A Zn atom (neighbours O at 1.90, 1.96 and 1.97 Å; H at 1.70 Å; nearest metal Zn at 2.66 Å; 1.7 Å from the defect) at an O vacancy with one H 2.3 Å away (charge -1; as H on metal; the missing O was bonded to 2 In and 1 Zn; the metals nearest to the vacant site are In at 1.6 Å, In at 1.8 Å, Zn at 2.3 Å, Zn at 2.8 Å and Zn at 3.3 Å) in amorphous In-Ga-Zn oxide (In:Ga:Zn = 2:1:2) was studied in HSE06 ΔSCF on r2SCAN geometries (remark: not checked against measurements; a learned potential made the glass; metals trap two of the electrons, and in HSE06 such forms are almost never as stable as charge +1; without the cell's charged background, about 0.2 eV higher per unit of positive charge), where its ΔE$_B$(Zn 2p) with respect to the pristine-film Zn average equals -0.03 eV.

Within ωB97X-D3(BJ), the gas-phase ligand exchange Rh(hfac)(CO)2 + SiH2Cl2 → RhH(CO)2 + SiHCl2OC(CF3)(CHC(CF3)(O)) (hfac: hexafluoroacetylacetonate) is found to have a length of the reacting Rh–O bond in the first reactant of 2.05 angstrom, a Mayer's bond order for the reacting rhodium-oxygen bond in the first-listed reactant of 0.74, a Hirshfeld charge of Rh in the first reactant of 0.25 e, a separation between the Si and H atoms of the second reactant's reacting bond of 1.47 angstrom, a Mayer's bond order for the reacting silicon-hydrogen bond in the second-listed reactant of 0.94 and a q$_{Hirshfeld}$(Si) in reactant 2 of 0.35 e.

the gas-phase reaction ScCl2(OMe) → ScCl2 + OMe was studied in a collision-limit estimate on ωB97M(2)//PBE0-D3(BJ) (remark: not checked against measurements), where its log10 of the upper limit to the high-pressure-limit rate constant (s⁻¹) at 200 °C equals -36.1, its log10 of the upper limit to the high-pressure-limit rate constant (s⁻¹) at 300 °C equals -26.6 and its log10 of the upper limit to the high-pressure-limit rate constant (s⁻¹) at 400 °C equals -19.9.

Within HSE06, Fe on Pb's site in rock-salt PbSe (space group Fm-3m) (remark: this method missed its lab check) is found to have an only stable charge state of 0.00 e.

O migration by the interstitial mechanism in NbB2 (space group P6/mmm) (in the fastest direction, within the (001) plane, under 1 bar of O2, as if the solution stayed dilute and no compound formed) was studied in PBEsol + harmonic transition-state theory on rescaled r2SCAN geometries and vibrations (remark: not checked against measurements; the real crystal is probably full of vacancies, unlike this ideal one), where its log₁₀[Φ/(atoms m⁻¹ s⁻¹)] at 100 °C equals -19.6, its log₁₀[Φ/(atoms m⁻¹ s⁻¹)] at 400 °C equals -3.2 and its log₁₀[Φ/(atoms m⁻¹ s⁻¹)] at 800 °C equals 4.5.

An O atom (bonded to 2 In and 2 Zn; 3.71 Å from the defect) at an O vacancy (charge +2; the missing O was bonded to 2 In and 2 Zn; nearest metals Zn at 1.7 Å, In at 2.2 Å, In at 2.3 Å, Zn at 2.9 Å and Zn at 3.2 Å) in amorphous In-Zn mixed oxide with a molar In-to-Zn ratio of 1:2 was studied in LAK on r2SCAN geometries (remark: such values missed their lab check; a learned potential made the glass), where its C_Q (e²qQ/h) of ¹⁷O equals 1.56 MHz.

Within rev-vdW-DF2, the band of the bend of OH bonded to Si (mixed with the Si-O stretch of OH bonded to Si; motion of the slab's own bonds; the 3rd highest in wavenumber of 3 such; one mode per cell) at the reacting site before the step O-Ru(C5H5)(CO)2* + H2O → O-Ru(OH)(CO)2* + CpH (earlier: RuCpEt(CO)2 binds at O-H and loses Et as C2H6) on α-cristobalite SiO2(101) with 4.9 single silanols per nm² (1.6 nm² cell) (remark: not checked against measurements) is found to have an I$_{IR}$ per cell (E ⊥ surface) of 33 km/mol.

the aqueous oxidation of the Si-Si bond of SiF3-SiH2CH3 (a cluster model of carbon-doped silicon) by HO2⁻ (3 further explicit waters, etchant at 1 mol/L, multistep oxidation) was studied in ωB97M-V/C-PCM//B3LYP-D4 (remark: this method missed its lab check; no saddle was found, so a constrained structure stands in for it), where its ΔG$_{TS1}$ relative to the sum of the isolated reactants (Si–O bond making, T = 25 °C) equals 24.7 kJ/mol.

Within PW6B95-D3(BJ)//ωB97X-D3(BJ), the gas-phase oxidative addition Ir(C2H4)Cp + HBr → IrH(C2H4)CpBr (remark: the same calculation in ωB97M-V missed its lab check on transition metals' reaction enthalpies) is found to have a H(products) − H(reactants) at 298 K of -203.5 kJ/mol.

Within HSE06, La on Zr's site next to a vacancy of O in monoclinic ZrO2 (space group P21/c) (charge +2, spin 1/2, on the O site with 3 Zr at a mean 2.09 Å, about C1 symmetry, nucleus: La with 7 O at 2.24 to 3.00 Å, part of the defect, 3.29 Å from the atom with the most spin) is found to have a spin density integrated over the atom's Voronoi cell of -0.003 electrons, an atomic d spin population ρ$_d$ (PAW sphere) of -0.001 electrons and a f-electron spin density integrated over the atomic PAW sphere of -0.001 electrons.

Within r2SCAN+rVV10, (001)-oriented polar orthorhombic Hf$_{0.5}$Zr$_{0.5}$O$_2$ (space group Pca2_1) between short-circuited (110)-oriented molybdenum electrodes (8 cation planes thick, ordered alloy, bcc Mo strained to fit the film, abrupt single-domain model, polarization counted from cubic fluorite, polarized from bottom to top, one added H atom between cation planes 4 and 5 from the bottom, one per 79 Å², neutral cell, planes counted from the interface the polarization points away from) (remark: not checked against measurements) is found to have an average Bader charge of the cations in cation plane 7 of 2.66 e and an average Bader charge of the cations in cation plane 8 of 2.24 e.

Within harmonic transition-state theory on rev-vdW-DF2, the reaction Ru(Me-amd)2(CO)2* → Ru(Me-amd)(CO)2* + Me-amd* on Ru(0001) precovered with 12.6 Si per nm² (1.59 nm² cell, Me-amd: N,N'-dimethylacetamidinate) (remark: this method missed its lab check on clean surfaces' barriers; the layer has a lower arrangement that the search missed; the surface itself rearranges; the search may have missed a lower arrangement of the layer; the path may rise further; only an estimate, as no saddle converged; may be too fast, as any rise to the separated fragments isn't counted) is found to have a base-10 logarithm of the reactive sticking coefficient at 300 °C of -0.1.

Carbon trapped by the oxygen vacancy in ruthenium oxide (RuO$_2$) (space group P4$_2$/mnm, #136) (nearest neighbors of C: 3 Ru) was studied in RPBE on rescaled r2SCAN geometries (remark: not checked against measurements; run without spin, though r2SCAN would give the crystal moments), where its binding energy E$_b$ between the vacancy and the C interstitial (zero-point vibrations omitted, positive if binding is favourable) equals 2.70 eV and its trapping energy of interstitial carbon at the vacancy (positive if trapping is favourable, including r2SCAN zero-point energy) equals 2.76 eV.

Within RPBE//rev-vdW-DF2, the reaction Al(N(CH$_3$)$_2$)2(EtCp)* → Al(N(CH$_3$)$_2$)2* + (EtCp)* on Al-terminated RuAl(100) (remark: an adsorbate's ring lies on the surface, and has nearly left its metal) is found to have an energy barrier for the surface reaction from the adsorbed initial state of 0.35 eV.

La migration by the vacancy mechanism in ScAl (space group Pm-3m) (starting from La on Al's site and a vacancy of Al, whose lowest pair has La moved to Sc's site, rich limits set by the pure elements or spontaneous vacancies, ignoring other compounds) was studied in optB86b-vdW on r2SCAN geometries (remark: the same calculation in r2SCAN missed its lab check; the whole cell distorts, so it may depend on the cell's size; may not be converged with the cell's size; an upper bound; diffusion in real samples may be far faster), where its Q with thermal equilibrium vacancies (Sc-rich limit) equals 2.33 eV and its Q with thermal equilibrium vacancies (Al-rich limit) equals 3.28 eV.

Within harmonic transition-state theory on optB88-vdW//rev-vdW-DF2, Si$_2$H$_6$* → SiH$_3$SiH$_2$* + H* on the Ni-terminated (100) surface of δ-Ni$_2$Si (b < a < c setting) with 2.9 CH$_2$CHCH$_2$/nm² preadsorbed (slab cell with a surface area of 1.05 nm²) (remark: the same calculation in rev-vdW-DF2 missed its lab check on clean surfaces' barriers; the layer rearranges into a higher form than its reference, and a lower one may exist; it may split as it lands) is found to have a log10 k$_{fwd}$ (s⁻¹) at 200 °C of 12.7, a log10 k$_{fwd}$ (s⁻¹) at 300 °C of 12.8 and a log10 k$_{fwd}$ (s⁻¹) at 400 °C of 12.9.